Computed values

Calculations on the recoil ejection of S from the surface of copper (111) (clean starting surface, added sulfur coverage 13.7 nm⁻²) (S recoil perpendicular to and away from the surface, outermost site, 4 S–Cu surface bonds, cell area 0.66 nm², 0 K) with r2SCAN molecular dynamics (remark: this method missed its lab check on differences between elements' cohesive energies) yield a recoil energy at the ejection threshold of 7.30 eV and a ratio of threshold recoil energy to frozen-atom removal energy of 1.09.
Calculations on the recoil ejection of F from the surface of rearranged form of fluorinated rutile TiO2(110), with terminal F and bridging F (F recoil perpendicular to and away from the surface, outermost site, 1 F–Ti surface bond, cell area 1.15 nm², 0 K) with r2SCAN molecular dynamics (remark: not checked against measurements) yield a recoil energy at the ejection threshold of 6.37 eV and a ratio of threshold recoil energy to frozen-atom removal energy of 1.11.